Simulation summary

Mo(110) versus a-HfO2, both bare, initial uptake of Mo(CO)6 with no inhibitor, partial pressure of the precursor: 10 Pa | transition-state theory on r2SCAN+rVV10 (no better than guessing on published processes) (remark: this method missed its lab check on sticking probabilities; first steps on ideal surfaces, not a film's selectivity; one patch of a glass that a learned potential made; the limits are for a further step that takes 1 s or no time; this approach missed its lab check on selectivity; uptake on Mo(110) may be too high) | lower limit of log10 of the uptake rate on Mo(110) divided by that on uncovered HfO2 at 150 °C: 0.0 | lower limit of log10 of the uptake rate on Mo(110) divided by that on uncovered HfO2 at 250 °C: 0.1 | lower limit of log10 of the uptake rate on Mo(110) divided by that on uncovered HfO2 at 350 °C: 0.3 | upper limit of log10 of the precursor uptake rate on Mo(110) divided by that on the bare HfO2 surface at 150 °C: 3.0 | upper limit of log10 of the precursor uptake rate on Mo(110) divided by that on the bare HfO2 surface at 250 °C: 3.4 | upper limit of log10 of the precursor uptake rate on Mo(110) divided by that on the bare HfO2 surface at 350 °C: 3.6